Calculated properties

[r2SCAN+rVV10 with HSE06 band edges] ordered Mg0.5Zn0.5Se (P-4m2, #115), As_{Se}, an ordered alloy, in the growth that favours it most, with chemical potentials relative to the elements of -0.2 eV for As and -1.46 eV for Se (remark: an unsure finite-size correction; not checked against measurements): charge-state +4 formation energy (E_F at the VB maximum) = 0.77 eV
[r2SCAN+rVV10 with HSE06 band edges] 2H-MoSe2 (P63/mmc), Ir on Mo's site, in the growth that favours it most, with chemical potentials relative to the elements of -0.94 eV for Ir and -1.97 eV for Mo (remark: a lower state may be missing; not checked against measurements): charge-state 0 formation energy (E_F at the VB maximum) = 2.38 eV, charge-state -1 formation energy (E_F at the VB maximum) = 3.48 eV, ΔH_f (E_F = E_VBM + E_g/2) = 2.38 eV
[r2SCAN with HSE06 band edges] YAl3N4 (Cm, #8), K_{Al}, an ordered alloy, on the 2a site with 4 N neighbours at a mean 1.95 Å, in the growth that favours it most, with chemical potentials relative to the elements of 0 eV for K and -2.23 eV for Al (remark: the host itself is unstable; the chemical potentials are unsure; not checked against measurements): charge-state -2 formation energy (E_F at the VB maximum) = 7.54 eV, ΔH_f (E_F = E_VBM + E_g/2) = 3.83 eV
[r2SCAN with HSE06 band edges] zinc-blende GaP (F-43m), interstitial Pd, in the growth that favours it most, with chemical potentials relative to the elements of -0.68 eV for Pd (remark: a lower state may be missing; the defect may not keep this charge in a larger cell; not checked against measurements): charge-state +2 formation energy (E_F at the VB maximum) = 2.25 eV